Simulation summary

* Cu(111) on Sr-ended SrHfO3(010) (orthorhombic perovskite structure): r2SCAN+rVV10 equilibrium interfacial distance d0 2.55 Å